First-principles data

- (010) Ta11W surface [Cmmm], 20.8 Å film: DFT-r2SCAN surface formation energy 2.59 J m-2
- IrAu2Zn5 [C2/m], neutral Zn vacancy (next to 4 Ir and 8 Zn), 32-atom cell: DFT-HSE06 electronic density of states near the Fermi level (within about 0.4 eV) 0.221 states/eV per atom
- (010) RbVO3 surface [Pbcm], 5.7 Å film: BLYP VBM depth below vacuum 5.75 eV
- Ru3CoNi2 [Cm]: DFT-HSE06 electronic density of states near the Fermi level (within about 0.2 eV) 0.601 states/eV per atom
- (110) Sn2OFBr surface [Cmme], 7.7 Å film: DFT-HSE06 surface formation energy 0.13 J m-2
- V4Mo, (0001) film, about 9 Å thick ({111} on the underlying cubic axes), with Ta for the outermost V: DFT-HSE06 calculated VBM–CBM gap 0.00 eV
- (101) Ru2ZnO6 surface [P42/mnm], 8.1 Å film: DFT-HSE06 (remark: doubtful) calculated VBM–CBM gap 0.39 eV
- Li2InAlSe4 [I-42m], neutral Li vacancy, 40-atom cell: DFT-HSE06 calculated largest spacing between adjacent energy levels near the Fermi level 2.091 eV, calculated energy gap between occupied and unoccupied states 0.000 eV, total spin moment ms of the cell 1 Bohr magnetons, highest spin magnetic moment among all atomic sites 0.134 Bohr magnetons
- Hf2TiInN [P4/mmm], molybdenum replacing titanium (Mo_{Ti}), 1 in 6: rev-vdW-DF2 calculated energy gap between occupied and unoccupied states 0.000 eV
- V2MoFe [P4/mmm], neutral missing vanadium atom (Va_{V}), 32-atom cell, from the pure elements: r²SCAN+rVV10 formation enthalpy 3.62 eV
- LiZn2GaSe4 [I-42m]: DFT-PBEsol C33 72.15 GPa, C44 31.15 GPa, Poisson's ratio (Hill) 0.311, vL (polycrystal) 4.140 km s⁻¹, polycrystalline transverse sound velocity 2.167 km s⁻¹, Debye temperature derived from elastic moduli 254.8 K
- (11-20) LiNbO3-type MgTiO3 surface, 10.1 Å film: DFT-HSE06 average nearest-neighbor distance 1.868 Å, slab thickness between the outermost nuclei 9.413 Å, minimum nearest-neighbour distance 1.710 Å